| formula | space group | system | theory | remark | result |
|---|---|---|---|---|---|
| Ta2CrB2 | P4/mbm | holes | r²SCAN + spin-orbit coupling | The undoped crystal's own electrons and holes change the coefficient by 10 μV/K or more up to 10²¹ per cm³ at 300 K, up to 10²¹ at 600 K and up to 10²¹ at 900 K, and the second set's often at heavier doping and lower temperature too. Those values hang on the overlap, and on giving electrons and holes the same relaxation time. r2SCAN can close a real gap | Seebeck coefficient at 300 K (doping 1e+18 per cm³) 5 μV/K; Seebeck coefficient at 300 K (doping 1e+19 per cm³) 5 μV/K; Seebeck coefficient at 300 K (doping 1e+20 per cm³) 6 μV/K; Seebeck coefficient at 300 K (doping 1e+21 per cm³) 15 μV/K |
| Ca3BiSb (calcium bismuth antimonide) | Pmmn, No. 59 | holes | HSE06 + spin-orbit coupling | - | Seebeck coefficient at 300 K (doping 1e+18 per cm³) 368 μV/K; Seebeck coefficient at 300 K (doping 1e+19 per cm³) 184 μV/K; Seebeck coefficient at 300 K (doping 1e+20 per cm³) 66 μV/K; Seebeck coefficient at 300 K (doping 1e+21 per cm³) 11 μV/K |
| Ca2AgScTe4 (calcium silver scandium telluride) | P2/m, No. 10 | electrons | r²SCAN + spin-orbit coupling | The undoped crystal's own electrons and holes change the coefficient by 10 μV/K or more up to 10¹⁹ per cm³ at 600 K and up to 10²⁰ at 900 K, and the second set's often at heavier doping and lower temperature too. Those values hang on the gap, and on giving electrons and holes the same relaxation time. r2SCAN usually makes a gap too narrow. HSE06 gives these bands a gap of 0.77 eV | Seebeck coefficient at 300 K (doping 1e+18 per cm³) -503 μV/K; Seebeck coefficient at 300 K (doping 1e+19 per cm³) -308 μV/K; Seebeck coefficient at 300 K (doping 1e+20 per cm³) -124 μV/K; Seebeck coefficient at 300 K (doping 1e+21 per cm³) -23 μV/K |
| Nb2Ir2InSb (niobium iridium indium antimonide) | I-42d, No. 122 | electrons | HSE06 + spin-orbit coupling | - | Seebeck coefficient at 300 K (doping 1e+18 per cm³) -443 μV/K; Seebeck coefficient at 300 K (doping 1e+19 per cm³) -254 μV/K; Seebeck coefficient at 300 K (doping 1e+20 per cm³) -100 μV/K; Seebeck coefficient at 300 K (doping 1e+21 per cm³) -21 μV/K |
| ZrNiGe (zirconium nickel germanide) | Pnma, No. 62 | holes | HSE06 + spin-orbit coupling | - | Seebeck coefficient at 300 K (doping 1e+18 per cm³) -17 μV/K; Seebeck coefficient at 300 K (doping 1e+19 per cm³) -18 μV/K; Seebeck coefficient at 300 K (doping 1e+20 per cm³) -19 μV/K; Seebeck coefficient at 300 K (doping 1e+21 per cm³) 36 μV/K |
| IrN2 (iridium nitride) | P21/c, No. 14 | holes | HSE06 + spin-orbit coupling | - | Seebeck coefficient at 300 K (doping 1e+18 per cm³) 488 μV/K; Seebeck coefficient at 300 K (doping 1e+19 per cm³) 303 μV/K; Seebeck coefficient at 300 K (doping 1e+20 per cm³) 173 μV/K; Seebeck coefficient at 300 K (doping 1e+21 per cm³) 65 μV/K |
| CuSrSbOSe2 | P21/m, No. 11 | electrons | HSE06 + spin-orbit coupling | - | Seebeck coefficient at 300 K (doping 1e+18 per cm³) -524 μV/K; Seebeck coefficient at 300 K (doping 1e+19 per cm³) -327 μV/K; Seebeck coefficient at 300 K (doping 1e+20 per cm³) -140 μV/K; Seebeck coefficient at 300 K (doping 1e+21 per cm³) -24 μV/K |
| Na3RuH7 (sodium ruthenium hydride) | P42/mnm, No. 136 | electrons | r²SCAN + spin-orbit coupling | - | Seebeck coefficient at 300 K (doping 1e+18 per cm³) -552 μV/K; Seebeck coefficient at 300 K (doping 1e+19 per cm³) -355 μV/K; Seebeck coefficient at 300 K (doping 1e+20 per cm³) -168 μV/K; Seebeck coefficient at 300 K (doping 1e+21 per cm³) -36 μV/K |
| Bi3InS6 | R3m | electrons | HSE06 + spin-orbit coupling | - | Seebeck coefficient at 300 K (doping 1e+18 per cm³) -373 μV/K; Seebeck coefficient at 300 K (doping 1e+19 per cm³) -180 μV/K; Seebeck coefficient at 300 K (doping 1e+20 per cm³) -34 μV/K |
| RhY2SbO7 | Imma, No. 74 | electrons | HSE06 + spin-orbit coupling | - | Seebeck coefficient at 300 K (doping 1e+18 per cm³) -446 μV/K; Seebeck coefficient at 300 K (doping 1e+19 per cm³) -252 μV/K; Seebeck coefficient at 300 K (doping 1e+20 per cm³) -97 μV/K; Seebeck coefficient at 300 K (doping 1e+21 per cm³) -43 μV/K |
| ReO2F3 | P21/c, No. 14 | holes | r²SCAN + spin-orbit coupling | The holes are so heavy that they may hop rather than move in bands, which the calculation assumes | Seebeck coefficient at 300 K (doping 1e+18 per cm³) 808 μV/K; Seebeck coefficient at 300 K (doping 1e+19 per cm³) 609 μV/K; Seebeck coefficient at 300 K (doping 1e+20 per cm³) 411 μV/K; Seebeck coefficient at 300 K (doping 1e+21 per cm³) 217 μV/K |
| SrS2O7 | P-1 | holes | HSE06 + spin-orbit coupling | The holes are so heavy that they may hop rather than move in bands, which the calculation assumes | Seebeck coefficient at 300 K (doping 1e+18 per cm³) 788 μV/K; Seebeck coefficient at 300 K (doping 1e+19 per cm³) 590 μV/K; Seebeck coefficient at 300 K (doping 1e+20 per cm³) 391 μV/K; Seebeck coefficient at 300 K (doping 1e+21 per cm³) 191 μV/K |
| scheelite-type SmAsO4 | - | holes | HSE06 | - | Seebeck coefficient at 300 K (doping 1e+18 per cm³) 748 μV/K; Seebeck coefficient at 300 K (doping 1e+19 per cm³) 550 μV/K; Seebeck coefficient at 300 K (doping 1e+20 per cm³) 353 μV/K; Seebeck coefficient at 300 K (doping 1e+21 per cm³) 168 μV/K |
| Ba3AlP3 (barium aluminum phosphide) | Cmce, No. 64 | electrons | HSE06 + spin-orbit coupling | - | Seebeck coefficient at 300 K (doping 1e+18 per cm³) -457 μV/K; Seebeck coefficient at 300 K (doping 1e+19 per cm³) -263 μV/K; Seebeck coefficient at 300 K (doping 1e+20 per cm³) -100 μV/K; Seebeck coefficient at 300 K (doping 1e+21 per cm³) -30 μV/K |
| beta-TeO3 | - | electrons | r²SCAN + spin-orbit coupling | - | Seebeck coefficient at 300 K (doping 1e+18 per cm³) -414 μV/K; Seebeck coefficient at 300 K (doping 1e+19 per cm³) -222 μV/K; Seebeck coefficient at 300 K (doping 1e+20 per cm³) -75 μV/K |
| K2NaInP2 (potassium sodium indium phosphide) | Ibam, No. 72 | electrons | r²SCAN + spin-orbit coupling | - | Seebeck coefficient at 300 K (doping 1e+18 per cm³) -288 μV/K; Seebeck coefficient at 300 K (doping 1e+19 per cm³) -117 μV/K; Seebeck coefficient at 300 K (doping 1e+20 per cm³) -71 μV/K; Seebeck coefficient at 300 K (doping 1e+21 per cm³) -68 μV/K |
| Na5H7Se4O18 | P-1 | holes | r²SCAN + spin-orbit coupling | The holes are so heavy that they may hop rather than move in bands, which the calculation assumes | Seebeck coefficient at 300 K (doping 1e+18 per cm³) 782 μV/K; Seebeck coefficient at 300 K (doping 1e+19 per cm³) 583 μV/K; Seebeck coefficient at 300 K (doping 1e+20 per cm³) 384 μV/K; Seebeck coefficient at 300 K (doping 1e+21 per cm³) 182 μV/K |
| AgTaF6 (silver tantalum fluoride) | R-3, No. 148 | holes | HSE06 + spin-orbit coupling | The holes are so heavy that they may hop rather than move in bands, which the calculation assumes | Seebeck coefficient at 300 K (doping 1e+18 per cm³) 844 μV/K; Seebeck coefficient at 300 K (doping 1e+19 per cm³) 646 μV/K; Seebeck coefficient at 300 K (doping 1e+20 per cm³) 448 μV/K; Seebeck coefficient at 300 K (doping 1e+21 per cm³) 249 μV/K |
| Tl2SnF6 | P-3m1 | electrons | HSE06 + spin-orbit coupling | - | Seebeck coefficient at 300 K (doping 1e+18 per cm³) -483 μV/K; Seebeck coefficient at 300 K (doping 1e+19 per cm³) -288 μV/K; Seebeck coefficient at 300 K (doping 1e+20 per cm³) -116 μV/K; Seebeck coefficient at 300 K (doping 1e+21 per cm³) -30 μV/K |
| BaU2O7 (barium uranium oxide) | I41/amd, No. 141 | holes | r²SCAN + spin-orbit coupling | The holes are so heavy that they may hop rather than move in bands, which the calculation assumes | Seebeck coefficient at 300 K (doping 1e+18 per cm³) 779 μV/K; Seebeck coefficient at 300 K (doping 1e+19 per cm³) 581 μV/K; Seebeck coefficient at 300 K (doping 1e+20 per cm³) 383 μV/K; Seebeck coefficient at 300 K (doping 1e+21 per cm³) 187 μV/K |
| ordered Mg0.5Hg0.5O | R-3m, No. 166 | holes | HSE06 + spin-orbit coupling | - | Seebeck coefficient at 300 K (doping 1e+18 per cm³) 622 μV/K; Seebeck coefficient at 300 K (doping 1e+19 per cm³) 426 μV/K; Seebeck coefficient at 300 K (doping 1e+20 per cm³) 246 μV/K; Seebeck coefficient at 300 K (doping 1e+21 per cm³) 115 μV/K |
| Sr3TeSe2 | Immm, No. 71 | holes | r²SCAN + spin-orbit coupling | - | Seebeck coefficient at 300 K (doping 1e+18 per cm³) 422 μV/K; Seebeck coefficient at 300 K (doping 1e+19 per cm³) 234 μV/K; Seebeck coefficient at 300 K (doping 1e+20 per cm³) 102 μV/K; Seebeck coefficient at 300 K (doping 1e+21 per cm³) 36 μV/K |
| Nb2Rh2GaSb (niobium rhodium gallium antimonide) | I-42d, No. 122 | electrons | HSE06 + spin-orbit coupling | - | Seebeck coefficient at 300 K (doping 1e+18 per cm³) -430 μV/K; Seebeck coefficient at 300 K (doping 1e+19 per cm³) -243 μV/K; Seebeck coefficient at 300 K (doping 1e+20 per cm³) -94 μV/K; Seebeck coefficient at 300 K (doping 1e+21 per cm³) -20 μV/K |
| TbIrSi3 (terbium iridium silicide) | I4mm, No. 107 | electrons | HSE06 | - | Seebeck coefficient at 300 K (doping 1e+18 per cm³) 3 μV/K; Seebeck coefficient at 300 K (doping 1e+19 per cm³) 3 μV/K; Seebeck coefficient at 300 K (doping 1e+20 per cm³) 3 μV/K; Seebeck coefficient at 300 K (doping 1e+21 per cm³) 3 μV/K |
| rock-salt HoN | - | electrons | r²SCAN + spin-orbit coupling | The undoped crystal's own electrons and holes change the coefficient by 10 μV/K or more up to 10¹⁸ per cm³ at 600 K and up to 10¹⁹ at 900 K, and the second set's often at heavier doping and lower temperature too. Those values hang on the gap, and on giving electrons and holes the same relaxation time. r2SCAN usually makes a gap too narrow. In the DFT code and without spin-orbit coupling, HSE06 gives these bands a gap of 0.89 eV | Seebeck coefficient at 300 K (doping 1e+18 per cm³) -416 μV/K; Seebeck coefficient at 300 K (doping 1e+19 per cm³) -225 μV/K; Seebeck coefficient at 300 K (doping 1e+20 per cm³) -77 μV/K |
| tetragonal PbCsBr3 | - | electrons | HSE06 + spin-orbit coupling | - | Seebeck coefficient at 300 K (doping 1e+18 per cm³) -292 μV/K; Seebeck coefficient at 300 K (doping 1e+19 per cm³) -121 μV/K; Seebeck coefficient at 300 K (doping 1e+20 per cm³) -37 μV/K |
| CaCu2Si2 | I4/mmm | holes | r²SCAN + spin-orbit coupling | The undoped crystal's own electrons and holes change the coefficient by 10 μV/K or more up to 10²¹ per cm³ at 300 K, up to 10²¹ at 600 K and up to 10²¹ at 900 K, and the second set's often at heavier doping and lower temperature too. Those values hang on the overlap, and on giving electrons and holes the same relaxation time. r2SCAN can close a real gap | Seebeck coefficient at 300 K (doping 1e+18 per cm³) 1 μV/K; Seebeck coefficient at 300 K (doping 1e+19 per cm³) 1 μV/K; Seebeck coefficient at 300 K (doping 1e+20 per cm³) 1 μV/K; Seebeck coefficient at 300 K (doping 1e+21 per cm³) 1 μV/K |
| Mg2CoH5 (magnesium cobalt hydride) | P4/nmm, No. 129 | electrons | r²SCAN + spin-orbit coupling | The undoped crystal's own electrons and holes change the coefficient by 10 μV/K or more up to 10¹⁹ per cm³ at 600 K and up to 10²⁰ at 900 K, and the second set's often at heavier doping and lower temperature too. Those values hang on the gap, and on giving electrons and holes the same relaxation time. r2SCAN usually makes a gap too narrow. HSE06 gives these bands a gap of 1.32 eV | Seebeck coefficient at 300 K (doping 1e+18 per cm³) -514 μV/K; Seebeck coefficient at 300 K (doping 1e+19 per cm³) -318 μV/K; Seebeck coefficient at 300 K (doping 1e+20 per cm³) -138 μV/K; Seebeck coefficient at 300 K (doping 1e+21 per cm³) -35 μV/K |
| hardystonite (ZnCa2Si2O7) | - | electrons | r²SCAN + spin-orbit coupling | - | Seebeck coefficient at 300 K (doping 1e+18 per cm³) -399 μV/K; Seebeck coefficient at 300 K (doping 1e+19 per cm³) -209 μV/K; Seebeck coefficient at 300 K (doping 1e+20 per cm³) -67 μV/K |
| AgBiTe2 (silver bismuth telluride) | R-3m, No. 166 | holes | r²SCAN + spin-orbit coupling | The undoped crystal's own electrons and holes change the coefficient by 10 μV/K or more up to 10²⁰ per cm³ at 300 K, up to 10²⁰ at 600 K and up to 10²¹ at 900 K, and the second set's often at heavier doping and lower temperature too. Those values hang on the overlap, and on giving electrons and holes the same relaxation time. r2SCAN can close a real gap. HSE06 gives these bands a gap of 0.15 eV | Seebeck coefficient at 300 K (doping 1e+18 per cm³) 23 μV/K; Seebeck coefficient at 300 K (doping 1e+19 per cm³) 47 μV/K; Seebeck coefficient at 300 K (doping 1e+20 per cm³) 143 μV/K; Seebeck coefficient at 300 K (doping 1e+21 per cm³) 57 μV/K |
| epsilon-TaN | P-62m, No. 189 | holes | r²SCAN + spin-orbit coupling | The undoped crystal's own electrons and holes change the coefficient by 10 μV/K or more up to 10²⁰ per cm³ at 300 K, up to 10²¹ at 600 K and up to 10²¹ at 900 K, and the second set's often at heavier doping and lower temperature too. Those values, of which some even have their sign reversed, hang on the overlap, and on giving electrons and holes the same relaxation time. r2SCAN can close a real gap. HSE06 gives these bands no gap | Seebeck coefficient at 300 K (doping 1e+18 per cm³) -1 μV/K; Seebeck coefficient at 300 K (doping 1e+19 per cm³) -1 μV/K; Seebeck coefficient at 300 K (doping 1e+20 per cm³) -1 μV/K; Seebeck coefficient at 300 K (doping 1e+21 per cm³) 0 μV/K |
| Sr3O5C | I4/mcm, No. 140 | electrons | HSE06 + spin-orbit coupling | - | Seebeck coefficient at 300 K (doping 1e+18 per cm³) -724 μV/K; Seebeck coefficient at 300 K (doping 1e+19 per cm³) -526 μV/K; Seebeck coefficient at 300 K (doping 1e+20 per cm³) -329 μV/K; Seebeck coefficient at 300 K (doping 1e+21 per cm³) -138 μV/K |